| formula | space group | theory | result | observed |
|---|---|---|---|---|
| Ir3Nb | Pm-3m | PBE | density of states N(E) averaged over approximately EF ± 0.2 eV 0.401 states/eV per atom; average Fermi velocity 5.972 10⁵ m/s; G_Hill 205.0 GPa; VRH Young's modulus 505.6 GPa; elastic tensor component C11 521.5 GPa; elastic tensor component C12 213.3 GPa | - |
| B1 scandium arsenide | - | r2SCAN | density of states N(E) averaged over approximately EF ± 0.2 eV 0.108 states/eV per atom; G_Hill 61.26 GPa; VRH Young's modulus 150.4 GPa; elastic tensor component C11 204.8 GPa; elastic tensor component C12 35.49 GPa; elastic tensor component C44 49.21 GPa | - |
| B20 PtAl | P213 | PBE | density of states N(E) averaged over approximately EF ± 0.2 eV 0.167 states/eV per atom | - |
| CHf2N | P4/mmm | PBEsol | density of states N(E) averaged over approximately EF ± 0.2 eV 0.216 states/eV per atom; average Fermi velocity 9.120 10⁵ m/s; G_Hill 207.7 GPa; VRH Young's modulus 497.8 GPa; elastic tensor component C11 542.9 GPa; elastic tensor component C12 174.2 GPa | - |
| hcp Li | P63/mmc | PBEsol | density of states N(E) averaged over approximately EF ± 0.2 eV 0.489 states/eV per atom; average Fermi velocity 7.598 10⁵ m/s; G_Hill 4.49 GPa; VRH Young's modulus 12.14 GPa; elastic tensor component C11 19.85 GPa; elastic tensor component C12 15.15 GPa | Li (bcc, Im-3m): Young's modulus 11.5 GPa; Li (β (bcc, A2), Im-3m): shear modulus 4.2 GPa |
| Ag2AlCu | I-4m2 | PBEsol | density of states N(E) averaged over approximately EF ± 0.2 eV 0.299 states/eV per atom; average Fermi velocity 10.04 10⁵ m/s; elastic tensor component C11 134.5 GPa; elastic tensor component C12 144.1 GPa; elastic tensor component C13 107.2 GPa; elastic tensor component C33 170.6 GPa | - |
| ε-tantalum nitride | P-62m | PBE | density of states N(E) averaged over approximately EF ± 0.2 eV 0.095 states/eV per atom | - |
| AlRuTi | I4mm | PBE | density of states N(E) averaged over approximately EF ± 0.2 eV 0.856 states/eV per atom; average Fermi velocity 1.940 10⁵ m/s; spin polarization ratio near the Fermi energy 1.17 %; max. atomic spin moment ms 0.494 μB | - |